DFT results

Compound  Symmetry  Method  Remark  Enthalpy of mixing ΔH_mix from the Imma end members BaCa3Se4 and SrCa3Se4 [meV/atom]
Ca6SrBaSe8  Imm2, #44  LDA  doubtful: it includes the strain energy of another functional's geometry  4.798